Calculated properties

PBEsol+D3 gives the (100) surface of Ag1 La1 Mg1 Si2 (space group I-4m2) (6.4 Å slab) (remark: doubtful: it includes the strain energy of another functional's geometry) an E_surf of 1.6 J m-2. PET-MAD-S 1.6 (machine-learned potential) gives the neutral Zr vacancy (VZr) in Cu2 Ga2 Ni1 Pd1 Zr2 (space group P-4m2) (pure-element reservoirs, 32-atom supercell) a formation energy E_f of 0.6 eV. PBEsol gives La2InGa (space group Fm-3m) (remark: without LO-TO splitting) a highest Γ-point phonon frequency of 121 cm⁻¹. PBEsol predicts that the (110) surface of Ge1 In2 S1 (space group I-42d) (6.3 Å slab) has an ionization potential of 4.7 eV. HSE06 predicts that a (001) thin film of F3 Ir2 O2 (film thickness ~11 Å, plane indexed on the ordered lattice) has a calculated energy gap of 0.0 eV. r2SCAN predicts that H substituting for O (site 3 of 4) in β-Sr2SiO4 (space group P21/c) (1 in 16) has a calculated widest band gap in the vicinity of the Fermi level of 3.419 eV and a calculated highest occupied to lowest unoccupied eigenvalue gap of 1.377 eV. LDA predicts that the (100) surface of Br1 F2 K3 (space group Immm) (10.7 Å slab) has a calculated energy gap of 3.4 eV. AM05 gives the neutral Si vacancy (VSi) (4-fold site) in Ca2 In1 Ni4 Si3 (space group P-4m2) (30 atoms/cell) a density of states within about 0.4 eV of the Fermi energy of 0.588 states/eV per atom.